Simulation summary

O12 Os1 P6 in R-3, rhombohedral / optPBE-vdW / total magnetic moment per atom 0.1 μB/atom
Mn1 O3 Sc1 in P21/c, monoclinic / r²SCAN (remark: not the ground state) / total magnetic moment per atom 0.8 μB/atom
C12H36Br2P4Tc in I-42m, tetragonal / rev-vdW-DF2 / total magnetic moment per atom 0.0 μB/atom
KCdCrBr6 in P312, -1% biaxial strain in the (0001) plane / HLE17 / total magnetic moment per atom 0.3 μB/atom
Pt2Ni in C2/m / r²SCAN / total magnetic moment per atom 0.5 μB/atom
Cr1 Ni2 Rh1 in F222, orthorhombic, (001) plane strained biaxially by +2.4%, remaining dimensions unchanged / mBEEF / total magnetic moment per atom 0.3 μB/atom
RbV4O9 in Ama2 / PBE+U / total magnetic moment per atom 0.2 μB/atom
Al3 Cd2 Fe1 Ga3 in P-62m, hexagonal / LDA / total magnetic moment per atom 0.0 μB/atom
Nb3Co3Pt2 in Pmm2 / r²SCAN / total magnetic moment per atom 0.7 μB/atom
C1 Fe2 Ru1 Zn1 in P4/mmm, tetragonal / BLYP / total magnetic moment per atom 0.8 μB/atom
Co4 Ni3 Pt1 in P3m1, trigonal / vdW-DF / total magnetic moment per atom 1.1 μB/atom
Fe3Al2Si in P-3m1, +1% biaxial strain in the (0001) plane / r²SCAN / total magnetic moment per atom 0.2 μB/atom
Au1 Li1 Mn1 in I4mm, tetragonal / PBEsol / total magnetic moment per atom 1.3 μB/atom
Co1 Ir2 Zr4 in R-3m, rhombohedral / optPBE-vdW / total magnetic moment per atom 0.1 μB/atom
Ag3 Co6 Ru1 in P3m1, trigonal, uniaxial strain ∥ [1-100]: +1.2% / HSE06 / total magnetic moment per atom 1.4 μB/atom
C10H8Cl2CuI2N2 in P-1 / r²SCAN+D3(BJ)-ATM / total magnetic moment per atom 0.0 μB/atom